formula, space group, system, functional, remark, result
Y3Ga8, C2/m, no spin, DFT (r2SCAN), -, density ρ 6.25 g/cm³; energy of cohesion 3.81 eV/atom; DOS at the Fermi level 0.251 per eV per atom
InAlN2, Pna21, -, the Wannier-Mott model (on r²SCAN's masses and permittivity), by the Wannier-Mott model, calculated excitonic binding energy entering the optical bandgap 0.07 eV